At the r²SCAN+SOC level, Sr2ZnAl6 in C2/m (in the Ca2ZnAl6 lattice) shows a calculated energy band gap of 0.00 eV. According to HSE, ordered Cd0.4Hg0.4Zn0.2Se in Cm ((001)-plane biaxial strain: +0.75%) has a calculated energy band gap of 0.84 eV. According to SCAN0, CsLiZrF6 in P312 has a calculated energy band gap of 10.36 eV. At the HSE level, ordered Sr0.5Ca0.5Ir2Ge2 in Cmmm shows a calculated energy band gap of 0.00 eV. According to evGW0@r²SCAN, BeMg4S4Te in R3m has a calculated energy band gap of 2.83 eV. According to HSE, aluminum nitride in Fm-3m ((001)-plane biaxial strain: +1%) has a calculated energy band gap of 5.78 eV. Experimentally, unstrained AlN (hexagonal) has a band gap of 6.2 eV (300 K, direct). At the HSE level, HfPb2SiO8 in I-4m2 shows a calculated energy band gap of 2.34 eV. According to HSE, Zr2RhGe in P21/m has a calculated energy band gap of 0.00 eV. At the HSE level, ordered YAgSe1.5S0.5 in Cm (under 8 GPa) shows a calculated energy band gap of 2.25 eV. At the HSE level, CoCuIn2 in Imm2 (remark: doubtful: the cell isn't fully relaxed) shows a calculated energy band gap of 0.00 eV. According to HSE, SrPtAs2O8 in C2/m has a calculated energy band gap of 3.35 eV. At the HSE06+D3 level, silicon tetrafluoride in I-43m shows a calculated energy band gap of 10.25 eV. At the vdW-DF3-opt1 level, ordered IrBiSe0.5S0.5 in P21 shows a calculated energy band gap of 0.53 eV. According to DD-RSH-CAM, ordered K0.5Rb1.5PdH2 in Amm2 (uniaxial strain ∥ [010]: -0.8%) has a calculated energy band gap of 2.30 eV. According to HISS, ordered BeCdS1.5Te0.5 in R3m has a calculated energy band gap of 2.34 eV. According to HSE12+SOC, GeC7 in P-43m has a calculated energy band gap of 3.83 eV.